Calculated properties

AgAuSn₂ (P4/mmm) was studied in r2SCAN meta-GGA (remark: doubtful), where its avg. Fermi velocity vF equals 8.979 10⁵ m/s.
CaYIr₂ (P4/mmm) was studied in DFT-LDA (remark: doubtful), where its avg. Fermi velocity vF equals 6.470 10⁵ m/s.
Within GGA-PBEsol, RhPt₃ (Pmmm) (remark: doubtful) is found to have an avg. Fermi velocity vF of 3.182 10⁵ m/s.
Within r2SCAN+rVV10, Ta₃Si (I4/mmm) (remark: doubtful) is found to have an avg. Fermi velocity vF of 3.337 10⁵ m/s.
Within WC, ZrAl (Cmcm) (on the lattice of ZrSi) (remark: doubtful) is found to have an avg. Fermi velocity vF of 3.692 10⁵ m/s.
Within WC, L10 NiFe (P4/mmm) (uniaxial strain ∥ [100]: +1.5%) (remark: doubtful) is found to have an avg. Fermi velocity vF of 4.360 10⁵ m/s.
Within LAK, Pd₂PtSn (P4/mmm) (-3% biaxial strain parallel to (001)) is found to have an avg. Fermi velocity vF of 2.752 10⁵ m/s, a strain energy Es of 22.37 meV/atom and a mean biaxial stress (tension positive) of -7.896 GPa.
NiAs-type ScTe (P6₃/mmc) (uniaxial strain ∥ [11̄00]: +2%) was studied in r2SCAN meta-GGA (remark: doubtful), where its avg. Fermi velocity vF equals 2.848 10⁵ m/s.
ZrAuCuAl (F4̄3m) (cell parameters taken from ZrNiCuAl) was studied in HISS (remark: doubtful), where its avg. Fermi velocity vF equals 8.081 10⁵ m/s.
Within mBEEF, ScZrRuRh (F4̄3m) (remark: doubtful) is found to have an avg. Fermi velocity vF of 3.933 10⁵ m/s.
RuNi₃ (I4/mmm) was studied in HSE06 hybrid DFT, where its avg. Fermi velocity vF equals 4.159 10⁵ m/s, its Hill shear modulus equals 113.1 GPa, its Young's modulus (Voigt–Reuss–Hill average) equals 295.3 GPa, its c11 equals 343.6 GPa, its c12 equals 215.8 GPa and its c13 equals 199.6 GPa.
Within HSE12s+SOC, WPt2In (P4/mmm) (remark: doubtful) is found to have an avg. Fermi velocity vF of 5.349 10⁵ m/s.
NbAgGa₂ (P4/mmm) was studied in DFT-LDA (remark: doubtful), where its avg. Fermi velocity vF equals 5.727 10⁵ m/s.
Nb₂MoAu (Fm3̄m) was studied in r2SCAN meta-GGA, where its avg. Fermi velocity vF equals 3.594 10⁵ m/s, its orientationally averaged unscreened plasma frequency equals 4.637 eV and its directionally averaged resistivity–mean free path product equals 9.815 10⁻¹⁶ Ω m².
Within WC, Sn2AsS (R-3m) (remark: doubtful) is found to have an avg. Fermi velocity vF of 6.736 10⁵ m/s.
Zr2TiAu (P4/mmm) (on the lattice of Zr2TiCu) was studied in r2SCAN meta-GGA (remark: doubtful), where its avg. Fermi velocity vF equals 2.837 10⁵ m/s.
Ni₂GeSb (P6̄m2) was studied in DFT-LDA, where its avg. Fermi velocity vF equals 6.301 10⁵ m/s.
Within r2SCAN meta-GGA, GeCu (P63/mmc) (remark: doubtful) is found to have an avg. Fermi velocity vF of 10.51 10⁵ m/s.
Within r2SCAN-L, Ti₃In (Pm3̄m) (remark: doubtful) is found to have an avg. Fermi velocity vF of 1.876 10⁵ m/s.
Within GGA-PBEsol, SrMgAu₂ (P4/mmm) (remark: doubtful) is found to have an avg. Fermi velocity vF of 6.821 10⁵ m/s.
WZrGe₂ (P6̄m2) was studied in DFT-LDA, where its avg. Fermi velocity vF equals 4.059 10⁵ m/s.
MoNi (Pmma) (on the lattice of MoRh) was studied in r2SCAN meta-GGA (remark: doubtful), where its avg. Fermi velocity vF equals 2.981 10⁵ m/s.
Within MS1, Au₂TiAl (P4/mmm) (remark: doubtful) is found to have an avg. Fermi velocity vF of 5.974 10⁵ m/s.
CaYGaSi (Amm2) was studied in HSE06 hybrid DFT (remark: doubtful), where its avg. Fermi velocity vF equals 3.195 10⁵ m/s.